DFT results

Crystal & Space group & Functional & Minimum first-shell coordination distance d$_{min}$ of O [angstrom] & Distance from O to its farthest first-shell neighbor [angstrom] \\
\hline
RbCo$_{3}$O$_{6}$ (rubidium cobalt oxide) & C2/m & PBEsol & 1.865 & 1.870 \\
MoO3-II & P21/m & r2SCAN+rVV10 & 1.674 & 1.942 \\
KTlO (potassium thallium oxide) & C2/m & HSE06 & 2.329 & 2.759 \\
C$_{2}$H$_{5}$O$_{3}$Re & P2$_{1}$/c & HSE06+D3 & 1.704 & 1.707 \\